[DFT-PBEsol] magnesium titanium oxide (MgTi4O8) (space group R-3m): density of states within about 0.4 eV of the Fermi level = 0.334 states/eV per atom
[DFT-PBEsol] Ta3Ti2C5 (space group C2/m), +1.5% uniaxial strain along [010], other dimensions held: density of states within about 0.2 eV of the Fermi level = 0.302 states/eV per atom, energy relative to the unstrained cell = 4.657 meV/atom, uniaxial stress, positive in tension = 10.00 GPa
[DFT-r2SCAN] titanium tungsten carbide (TiWC) (space group P3m1), at 2.5 GPa (remark: without LO-TO splitting): highest zone-center phonon = 686 cm-1
[DFT-PBEsol] MgAg2Au (space group Fm-3m): formation energy = -0.24 eV/atom